{"formula": "Al3GaN4", "sg": "No. 6", "xc": "HSE06+D3", "net magnetic moment [μB per atom]": 0.00}
{"formula": "AlZnAu", "sg": "No. 216", "xc": "DFT-r2SCAN", "formation energy [eV per atom]": -0.31}
{"formula": "Heusler AlNbCo2", "xc": "DFT-r2SCAN", "volume [Å³ per atom]": 13.1}
{"formula": "Nb2Fe3Mn3Li4O16", "sg": "No. 1", "xc": "DFT-r2SCAN", "bulk modulus [GPa]": 135}
{"formula": "alpha-strontium monoaluminate", "case": "Br_i defect", "xc": "DFT-r2SCAN", "binding energy of one added Br atom [eV]": -2.42, "volume that one added Br atom takes up [Å³]": 15.4, "change of the cell's net moment with one Br atom added [μB]": 1}
{"formula": "Bi2GeSe4", "sg": "No. 160", "xc": "G0W0@r²SCAN", "theoretical excess of the least direct gap over the band gap by G0W0, before the exciton [eV]": 0.02}
{"formula": "HfScSb", "sg": "No. 129", "xc": "DFT-r2SCAN", "density [g/cm³]": 8.37, "energy above competing phases [meV/atom]": 18, "cohesive energy [eV/atom]": 5.07, "states at Fermi level [per eV per atom]": 0.82}
{"formula": "KAu3Sn3", "sg": "Pmmn", "case": "(120) surface", "xc": "DFT-r2SCAN", "work function [eV]": 3.87}
{"formula": "Pt3Ge4", "sg": "No. 166", "xc": "DFT-r2SCAN", "shear modulus [GPa]": 29, "Young's modulus [GPa]": 80}
{"formula": "Ba2NF", "sg": "No. 166", "xc": "DFT-HSE06", "theoretical least direct gap [eV]": 1.91, "theoretical band gap with spin-orbit coupling [eV]": 1.89}
{"formula": "SnS3", "sg": "P21/m", "case": "(001) surface", "xc": "band alignment in G0W0 (on r²SCAN's bands)", "remark": "about 0.3 eV less on a face of like energy", "margin for making hydrogen at pH 7 by G0W0 [eV]": -0.40, "limiting margin for splitting neutral water by G0W0 at the most stable face [eV]": -0.40}
{"formula": "CuZr4Ge(001) surface", "sg": "No. 124", "xc": "DFT-r2SCAN", "surface energy [J/m²]": 1.81}
{"formula": "ZrMgN2", "sg": "No. 166", "xc": "r²SCAN+rVV10", "net magnetic moment [μB per atom]": 0.00}
{"formula": "Li2SnSiS4", "sg": "I-42m", "xc": "DFT-PBEsol", "net magnetic moment [μB per atom]": 0.00}
{"formula": "Al5Mn6Ti", "sg": "No. 71", "xc": "DFT-r2SCAN", "mean energy of a set of vacancies [eV]": 0.92}
{"formula": "K2N2O5", "sg": "No. 1", "xc": "DFT-HSE06", "theoretical band gap [eV]": 4.30}
{"formula": "ZrCa2O4", "sg": "No. 55", "xc": "DFT-HSE06", "theoretical least direct gap [eV]": 5.51, "density [g/cm³]": 4.22, "energy above competing phases [meV/atom]": -8}
{"formula": "B1 calcia", "xc": "DFT-r2SCAN", "theoretical least direct gap [eV]": 4.58, "expt.": "smallest direct gap = 6.88 eV (NaCl structure, 2 K, at X)"}
{"formula": "spinel MgY2Te4", "xc": "r²SCAN+rVV10", "volume [Å³ per atom]": 34.8}
{"formula": "ZrHoSb(001) surface", "sg": "No. 139", "xc": "r²SCAN+rVV10", "surface energy [J/m²]": 1.08}
{"formula": "Ga", "sg": "Fm-3m", "case": "(111) surface", "xc": "DFT-r2SCAN", "work function [eV]": 4.08, "expt.": "Ga (phase not stated): work function = 4.2 eV (polycrystal or average over low-index faces)"}
{"formula": "MgCu2SiTe4(101) surface", "sg": "No. 121", "xc": "DFT-r2SCAN", "surface energy [J/m²]": 0.41}
{"formula": "cubic VSrO3(210) surface", "sg": "No. 221", "xc": "DFT-r2SCAN", "work function [eV]": 3.34}
{"formula": "PtRh24Co23As24", "sg": "No. 6", "xc": "DFT-r2SCAN", "shear modulus [GPa]": 58, "Young's modulus [GPa]": 160}
{"formula": "RuNi7", "sg": "No. 225", "xc": "OFR2", "formation energy [eV per atom]": 0.09}
{"formula": "rock salt zirconium monoarsenide", "xc": "DFT-r2SCAN", "shear modulus [GPa]": 68, "Young's modulus [GPa]": 173}
{"formula": "AlGa2N3", "sg": "No. 44", "xc": "HSE06 with spin-orbit coupling where it matters, over all directions", "mean electron effective mass [electron masses]": 0.25}
{"formula": "AlCoFe6", "sg": "No. 123", "xc": "DFT-r2SCAN", "volume [Å³ per atom]": 11.8}
{"formula": "IrPmSi2(110) surface", "sg": "No. 63", "xc": "DFT-r2SCAN", "surface energy [J/m²]": 1.55}
{"formula": "perovskite BiSrO3", "case": "Li_i defect", "xc": "DFT-r2SCAN", "remark": "may include the filling of a band", "binding energy of one added Li atom [eV]": 0.97, "voltage for one added Li atom [V]": 0.97}
{"formula": "CrNiAg2F7 weberite", "xc": "r²SCAN+U", "density [g/cm³]": 5.31, "energy above competing phases [meV/atom]": -1}
{"formula": "In2CuPSe2", "sg": "No. 119", "xc": "HSE06+D3", "volume [Å³ per atom]": 24.1}